{"compound": "β-Si3N4(0001) with 6.0 NH2 and 6.0 NH per nm²", "system": "band of the scissor of NH2 bonded to two Si (one mode per cell) at the reacting site after the step N-H* + MoF6 → N-MoF5* + HF, 1.5 nm² cell", "method": "r2SCAN+rVV10", "remark": "such values missed their lab check in r2SCAN+rVV10; the product may have lower forms", "harmonic vibrational frequency [cm-1]": 1584, "harmonic frequency ω of the deuterated analog (D for H) [cm-1]": 1152}
{"compound": "GaLaZn", "space_group": "#194", "system": "r2SCAN structure", "method": "PBEsol + Boltzmann transport with a constant mean free path", "remark": "the same calculation in r2SCAN missed its lab check; the mean Hall coefficient's sign depends on the scattering that is assumed", "apparent carrier density 1/(e·abs(⟨RH⟩)) at 295 K [×10²² cm⁻³]": 4.22, "Hall mobility μH at 295 K per nanometer of mean free path [cm2/V·s]": 0.508}
{"compound": "α-cristobalite SiO2(101) with 2.4 OSiMe3 and 2.4 OH per nm²", "system": "etch step (*O)Si(CH3)3 + H2O(g) → (*O)Si(CH3)2(OH) + CH4(g) (H2O replacing CH3), 1.63 nm² cell", "method": "transition-state theory on r2SCAN+rVV10", "remark": "this method missed its lab check on barriers", "log10 r (r in s⁻¹ per free site) from the gas phase at 1 Torr, 250 °C": -12.4, "log10 r (r in s⁻¹ per free site) from the gas phase at 1 Torr, 600 °C": -6.6, "log10 k_ads→TS (s⁻¹) at 25 °C, adsorbed state as reactant": -24.7, "log10 k_ads→TS (s⁻¹) at 250 °C, adsorbed state as reactant": -8.7, "log10 k_ads→TS (s⁻¹) at 600 °C, adsorbed state as reactant": -0.2}
{"compound": "t-phase HfO₂ (space group P42/nmc) with 9.38 cation% Y and 9.38 cation% P", "system": "stress-free, one quasi-random Hf26Y3P3O64 cell", "method": "DFT (LDA)", "remark": "not checked against measurements; the tetragonal cell is distorted, and is tetragonal only on average", "short lattice constant of the pseudocubic cell [Å]": 5.027, "intermediate pseudocubic lattice constant [Å]": 5.060, "longest pseudocubic lattice constant [Å]": 5.105}
{"compound": "cation–anion codoped Pca2₁ ZrO₂ (La on 12.5% of cation sites, F on 6.25% of anion sites)", "system": "stress-free, one quasi-random Zr28La4O60F4 cell", "method": "DFT-PBEsol", "remark": "not checked against measurements", "tr(ε∞)/3": 5.26}
{"compound": "reaction Al(Me-amd)(CH3)2* → Al(CH3)2* + Me-amd* on Al-terminated θ-CuAl2(001)", "system": "Me-amd: N,N'-dimethylacetamidinate", "method": "r2SCAN+rVV10//rev-vdW-DF2", "remark": "this method puts whole depositions too far uphill", "reaction energy for separately adsorbed reactants and products [eV]": 0.38}
{"compound": "dissociation of adsorbed CH₃C(O)₂CHC(CH₃)O into adsorbed acetylacetonate and adsorbed O on Ru(10-15)", "system": "acac: acetylacetonate", "method": "RPBE//rev-vdW-DF2", "activation energy (Ea) relative to the adsorbed reactant state [eV]": 0.20}
{"compound": "substitution step from [TaO(OH)₃(H₂O)₂] + H₂O₂ to [Ta(O₂)(OH)₃(H₂O)₂] + H₂O in water", "system": "ligand, in any protonation state: peroxide", "method": "LC-ωPBE-D3(BJ)/SMD//B3LYP-D4 with no outer waters", "remark": "not checked against measurements, and ωB97M-V/SMD's mean absolute error on binding constants is 8.1 log units", "base-10 logarithm of the equilibrium constant at 25 °C": 6.0}
{"compound": "first activated complex formed as HBr splits the gallium–phosphorus bond of Ga(OH)₂(H₂O)-PH₂ (a cluster mimicking GaP) in aqueous solution", "system": "3 further explicit waters, etchant at 1 mol/L, its parts already together, a path on which the metal first binds the new group; at this point: Ga-Br forms", "method": "B3LYP-D4/C-PCM", "gallium–phosphorus separation along the bond to the leaving group [Å]": 2.317, "imaginary frequency magnitude [cm-1]": 35, "internuclear distance of the nascent Ga–Br bond [Å]": 3.286, "bond angle between the attacking and departing groups [degrees]": 82}
{"compound": "amorphous SiO₂ (OH/Si = 1/6, modeled as Si₃₆O₇₅H₆)", "system": "reaction Si-OH + HF → Si-F + H2O of one molecule with one Si-OH bond, at one 1.61 Å bond picked as typical, with the attacked Si bonded to 4 O, and the leaving O to 1 H and 1 Si at an angle of 127° to the bond", "method": "transition-state theory on r2SCAN+rVV10", "remark": "not checked against measurements; the glass is a bond-switching model; the highest of 2 saddles; no tunnelling or back reaction", "log10 prefactor (s⁻¹, incl. ZPE term, 900 °C)": 11.9}
{"compound": "gaseous TeO(OH)", "system": "name: hydroxooxotellurium", "method": "ωB97M-V//ωB97X-D3(BJ)", "positive-ion energy change on relaxing from the neutral's geometry [eV]": -0.14, "energy change of the anion on relaxation from the neutral geometry [eV]": -0.24}
{"compound": "HfZrO4", "space_group": "Cmmm", "system": "N on O's site, on the 4g site with 1 Hf + 2 Zr neighbours at a mean 2.10 Å", "method": "r2SCAN with HSE06 band edges", "remark": "a further charge may be stable; this method missed its lab check", "upper limit of the stable charge-state range [e]": 5, "lower end of the stable charge-state range [e]": -1}